Simulation summary

formula  space group  theory  absorption of a small sphere in water (400 to 700 nm) [μm²/μm³]  absorption of a small sphere in water (700 to 1350 nm) [μm²/μm³]
monoclinic YNiZn11  C2/m  r2SCAN meta-GGA  12  4.4
orthorhombic Ca6Au5As  Immm  r2SCAN meta-GGA  29  7.7
Sc4Ir7Ga6  Im-3m  r2SCAN meta-GGA  9.5  7.0
hexagonal RbNaTl4  P6/mmm  r2SCAN meta-GGA  25  3.4
tetragonal La2Pt4P3  I-4m2  r2SCAN meta-GGA  13  4.8
orthorhombic SrPdZn2Ga  Imm2  r2SCAN meta-GGA  29  4.5
monoclinic MgCoZn12  C2/m  r2SCAN meta-GGA  7.4  3.4
orthorhombic SrZnSi2  Cmcm  r2SCAN meta-GGA  17  4.9
orthorhombic CaY2Pd3Al3  Amm2  r2SCAN meta-GGA  21  6.7
trigonal Sr3Pd4Sn2As2  P-3m1  r2SCAN meta-GGA  24  7.6
monoclinic TiNb2S6  C2/m  r2SCAN+rVV10  19  7.6
LaNiZn11  C2/m  r2SCAN meta-GGA  12  4.0
Ta5Rh4Pd  P4/mmm  r2SCAN meta-GGA  12  5.5
Y2Ni2Ga  Cmmm  r2SCAN meta-GGA  19  5.7
cubic Cs2PdAt6  Fm-3m  r2SCAN+rVV10  17  15
TaNbPdPt  P4mm  r2SCAN meta-GGA  9.9  4.5